Within one-shot HSE06 on r²SCAN+rVV10 orbitals and geometries, an m-Hf0.5Zr0.5O2 (100) slab in vacuum (P21/c, 6 cation layers) (alternately stacked Hf and Zr planes, 2 F replacing one O at a coverage of 2 substitution(s) per 27 Å² cell on each face) (remark: not checked against measurements; the k-mesh can miss a band edge) is found to have a two-surface average ionization energy (IE) of 8.09 eV, an electron affinity averaged over both surfaces of 2.71 eV and a computed band gap E_g (counting any surface states) of 5.4 eV. a free-standing Hf0.5Zr0.5O2 slab (parent phase: polar orthorhombic Pca21, orientation: (001), cation layers: 6) (polar axis c, Hf and Zr in alternate planes, 1×2 cell, with 2 × (OH⁻ added on the positive face and H⁺ added on the negative face), doped with 1 Ti for Hf per 53 Å² cell, dopants in the outermost cation layer at the polarization's negative face) was studied in r²SCAN+rVV10 (remark: not checked against measurements; sensitive to the arrangement of H; the k-mesh can miss a band edge), where its ionisation potential at the positive polar surface equals 6.74 eV, its IE of the P⁻ face equals 7.11 eV, its electron affinity (positive polarization face) equals 2.95 eV, its electron affinity (EA) on the face with negative polarisation charge equals 3.31 eV and its computed band gap E_g (counting any surface states) equals 3.8 eV. Within HSE06 on r²SCAN+rVV10 geometries, a free-standing (110) film of 8 cation layers cut from zinc blende (F-43m) GaN (bare slab, Miller indices for a 4.5 × 4.5 × 4.5 Å cell) (remark: this method missed its lab check; the k-mesh can miss a band edge) is found to have an E_vac − E_VBM(bulk) averaged over both surfaces of 6.57 eV. a free-standing (001) film of 6 cation layers cut from polar orthorhombic (Pca21) HfO2 (polar axis c, 1×2 cell, with 2 × (OH⁻ added on the positive face and H⁺ added on the negative face), doped with 2 Sm for Hf and 1 O vacancy per 52 Å² cell, dopants in the middle layers) was studied in one-shot HSE06 on r²SCAN+rVV10 orbitals and geometries (remark: not checked against measurements; the doped film is only metastable; sensitive to the arrangement of H; the k-mesh can miss a band edge; 4f levels left out), where its ionisation potential at the positive polar surface equals 7.38 eV, its IE of the P⁻ face equals 7.76 eV, its electron affinity (positive polarization face) equals 1.99 eV, its electron affinity (EA) on the face with negative polarisation charge equals 2.38 eV and its computed band gap E_g (counting any surface states) equals 5.4 eV. a free-standing (110) film of 12 cation layers cut from zinc blende (F-43m) AlN (bare slab, Miller indices for a 4.4 × 4.4 × 4.4 Å cell) was studied in r²SCAN+rVV10 (remark: not checked against measurements; the k-mesh can miss a band edge), where its two-surface average ionization energy (IE) equals 5.87 eV, its electron affinity averaged over both surfaces equals 2.59 eV and its computed band gap E_g (counting any surface states) equals 3.3 eV. Within r²SCAN+rVV10, an m-HfO2 (111) slab in vacuum (P21/c, 5 cation layers) (surface loading of 4 H2O for every 49 Å² of each face) (remark: not checked against measurements; sensitive to the arrangement of H; the k-mesh can miss a band edge) is found to have a two-surface average ionization energy (IE) of 6.31 eV, an electron affinity averaged over both surfaces of 1.60 eV and a computed band gap E_g (counting any surface states) of 4.7 eV. Within r²SCAN+rVV10, a free-standing (101) slab of tetragonal (P42/nmc) HfO2 with 6 cation layers (indexed on a 3.6 × 3.6 × 5.2 Å cell, bare, doped with 1 Ce for Hf per 45 Å² cell, dopants in the outermost cation layer) (remark: not checked against measurements; the doped film is only metastable; the k-mesh can miss a band edge) is found to have an ionization potential (IP) at the face nearest the dopants of 6.73 eV, an ionization energy at the surface far from the dopants of 7.16 eV, an electron affinity χ on the dopant side of 4.81 eV, an EA (far face) of 5.24 eV and a computed band gap E_g (counting any surface states) of 1.9 eV. Within one-shot HSE06 on r²SCAN+rVV10 orbitals and geometries, an unsupported (001) nanosheet of 6 cation layers taken from the θ polymorph of Al2O3 (C2/m) (indexed on a 11.8 × 2.9 × 5.6 Å cell, 2×1 cell, with 2 × (O replaced by 2 F) on each face per 34 Å² cell) (remark: not checked against measurements; the k-mesh can miss a band edge) is found to have a two-surface average ionization energy (IE) of 11.07 eV, an electron affinity averaged over both surfaces of 4.22 eV and a computed band gap E_g (counting any surface states) of 6.8 eV. a free-standing (01-11) film of 6 cation layers cut from hexagonal (P-3m1) La2O3 (Miller indices referred to a 3.9 × 3.9 × 6.1 Å cell, 2×1 surface cell, 3 HCl adsorbed per 55 Å² cell on each surface) was studied in one-shot HSE06 on r²SCAN+rVV10 orbitals and geometries (remark: this method missed its lab check; sensitive to the arrangement of H; the k-mesh can miss a band edge), where its bulk-based ionization potential (IP) of the surface with higher E_vac equals 8.23 eV and its ionisation energy from the bulk band edge (face with the lower vacuum level) equals 8.18 eV. Within r²SCAN+rVV10, a free-standing ZrO2 slab (parent phase: polar orthorhombic Pca21, orientation: (011), cation layers: 8) (polar axis [001], coverage of 1 H2O per 38 Å² on each face, with 1 H⁺ per 38 Å² shifted from the positive face to the negative face) (remark: not checked against measurements; sensitive to the arrangement of H; the k-mesh can miss a band edge) is found to have an ionisation potential at the positive polar surface of 6.91 eV, an IE of the P⁻ face of 6.79 eV, an electron affinity (positive polarization face) of 2.88 eV, an electron affinity (EA) on the face with negative polarisation charge of 2.76 eV and a computed band gap E_g (counting any surface states) of 4.0 eV. an m-HfO2 (-111) slab in vacuum (P21/c, 6 cation layers) (bare, doped with 1 Si for Hf per 44 Å² cell, dopants in the second cation layer) was studied in one-shot HSE06 on r²SCAN+rVV10 orbitals and geometries (remark: not checked against measurements; the k-mesh can miss a band edge), where its ionization potential (IP) at the face nearest the dopants equals 7.51 eV, its ionization energy at the surface far from the dopants equals 7.60 eV, its electron affinity χ on the dopant side equals 2.04 eV, its EA (far face) equals 2.14 eV and its computed band gap E_g (counting any surface states) equals 5.5 eV. an unsupported (110) thin film of fluorite-structured CeO2 (Fm-3m) with 8 cation layers (surface loading of 1 NH3 for every 42 Å² of each face) was studied in one-shot HSE06 on r²SCAN+rVV10 orbitals and geometries (remark: this method missed its lab check; sensitive to the arrangement of H; the k-mesh can miss a band edge), where its E_vac − E_VBM(bulk) averaged over both surfaces equals 5.42 eV.